polar dissociation of an isolated LaFCl2 molecule to LaFCl⁺ and Cl⁻ by electron impact | CCSD(T)//ωB97X-D3(BJ) (remark: not checked against measurements) | thermodynamic threshold (T = 0 K): 7.55 eV
polar dissociation of an isolated SiFCl3 molecule to SiCl3⁺ and F⁻ by electron impact | B2GP-PLYP-D3(BJ)//ωB97X-D3(BJ) (remark: not checked against measurements) | thermodynamic threshold (T = 0 K): 11.01 eV
gas-phase ion-pair formation e⁻ + MoOCl(OtBu) → MoO(OtBu)⁺ + Cl⁻ + e⁻ | r2SCAN-D4//ωB97X-D3(BJ) (remark: not checked against measurements) | thermodynamic threshold (T = 0 K): 8.30 eV
gas-phase dissociative electron attachment e⁻ + HfCpH → HfH⁻ + Cp | ωB97M-V//ωB97X-D3(BJ) (remark: not checked against measurements; a ground state's spin is unsure; spin-contaminated; a structure keeps a stray imaginary mode) | thermodynamic threshold (T = 0 K): 4.32 eV
gas-phase dissociative electron attachment e⁻ + SiCl3(NMe2) → SiCl3 + NMe2⁻ | CCSD(T)//ωB97X-D3(BJ) (remark: not checked against measurements) | thermodynamic threshold (T = 0 K): 3.74 eV
ion-pair production in the gas phase (e + Mo(C6H6)(CO)3 → C6H6⁺ + Mo(CO)3⁻ + e) | B2GP-PLYP-D3(BJ)//ωB97X-D3(BJ) (remark: not checked against measurements) | thermodynamic threshold (T = 0 K): 10.67 eV
gas-phase ion-pair formation e⁻ + dmamp → (CH3)2NCH2C(O)CH3⁺ + CH3⁻ + e⁻, parent molecule: 1-dimethylamino-2-methyl-2-propoxyl radical | B2GP-PLYP-D3(BJ)//ωB97X-D3(BJ) (remark: not checked against measurements) | thermodynamic threshold (T = 0 K): 7.66 eV
MoSCl3 + Cl⁺ + 2e⁻ channel in the electron ionization of gas-phase MoSCl4 | ωB97M-V//ωB97X-D3(BJ) (remark: not checked against measurements) | thermodynamic threshold (T = 0 K): 14.96 eV
the gas-phase dissociative ionization e⁻ + SnCl4(NMe3) → SnCl4 + NMe3⁺ + 2 e⁻ | PBE0-D3(BJ)//ωB97X-D3(BJ) (remark: not checked against measurements) | thermodynamic threshold (T = 0 K): 8.34 eV
polar dissociation of an isolated HfOI2 molecule to HfOI⁺ and I⁻ by electron impact | ωB97M-V//ωB97X-D3(BJ) (remark: not checked against measurements) | thermodynamic threshold (T = 0 K): 8.11 eV
SiH(C2H4) + H⁺ + 2e⁻ channel in the electron ionization of gas-phase SiH2(C2H4) | PBE0-D3(BJ)//ωB97X-D3(BJ) (remark: not checked against measurements) | thermodynamic threshold (T = 0 K): 17.36 eV
PdH + H⁺ + 2e⁻ channel in the electron ionization of gas-phase PdH2 | PBE0-D3(BJ)//ωB97X-D3(BJ) (remark: not checked against measurements; a species has a lower, rearranged form) | thermodynamic threshold (T = 0 K): 14.76 eV
the gas-phase dissociative electron attachment e⁻ + MoH2Cl4 → MoH2Cl3⁻ + Cl | PBE0-D3(BJ)//ωB97X-D3(BJ) (remark: not checked against measurements; the neutral has a lower form) | thermodynamic threshold (T = 0 K): -0.65 eV
the gas-phase dissociative ionization e⁻ + Cu(hfac) → Cu + hfac⁺ (rearranged) + 2 e⁻, hfac: hexafluoroacetylacetonato | B2GP-PLYP-D3(BJ)//ωB97X-D3(BJ) (remark: not checked against measurements) | thermodynamic threshold (T = 0 K): 13.90 eV
dissociative attachment process e + ReOF3 → F + ReOF2⁻ in the gas phase | CCSD(T)//ωB97X-D3(BJ) (remark: not checked against measurements; a ground state's spin is unsure) | thermodynamic threshold (T = 0 K): 2.32 eV
gas-phase dissociative electron attachment e⁻ + Sn(OMe)4 → Sn(OMe)3 + OCH3⁻ | B2GP-PLYP-D3(BJ)//ωB97X-D3(BJ) (remark: not checked against measurements) | thermodynamic threshold (T = 0 K): 1.61 eV
electron-impact cracking of WO2F2 gas to WOF2⁺ + O + 2e⁻ | ωB97M-V//ωB97X-D3(BJ) (remark: not checked against measurements) | thermodynamic threshold (T = 0 K): 16.17 eV
the gas-phase dissociative electron attachment e⁻ + MgH(vinyl) → MgH + C2H3⁻ | CCSD(T)//ωB97X-D3(BJ) (remark: not checked against measurements) | thermodynamic threshold (T = 0 K): 2.43 eV
the gas-phase dissociative electron attachment e⁻ + CuHCl → CuCl⁻ + H | B2GP-PLYP-D3(BJ)//ωB97X-D3(BJ) (remark: not checked against measurements) | thermodynamic threshold (T = 0 K): -0.49 eV
dissociative attachment process e + SbF2Cl → Cl + SbF2⁻ in the gas phase | r2SCAN-D4//ωB97X-D3(BJ) (remark: not checked against measurements) | thermodynamic threshold (T = 0 K): 2.39 eV
gas-phase reaction e + Co(SiH3) → Co⁺ + SiH3 + 2e | B2GP-PLYP-D3(BJ)//ωB97X-D3(BJ) (remark: not checked against measurements) | thermodynamic threshold (T = 0 K): 9.92 eV
electron-impact cracking of NiFCl gas to NiCl⁺ + F + 2e⁻ | B2GP-PLYP-D3(BJ)//ωB97X-D3(BJ) (remark: not checked against measurements) | thermodynamic threshold (T = 0 K): 13.93 eV
the gas-phase dissociative electron attachment e⁻ + SiH4 → SiH3⁻ + H | ωB97M-V//ωB97X-D3(BJ) (remark: not checked against measurements) | thermodynamic threshold (T = 0 K): 2.47 eV
gas-phase dissociative ionization e⁻ + AlMe2(GeH3) → AlMe2⁺ + GeH3 + 2 e⁻ | B2GP-PLYP-D3(BJ)//ωB97X-D3(BJ) (remark: not checked against measurements) | thermodynamic threshold (T = 0 K): 9.10 eV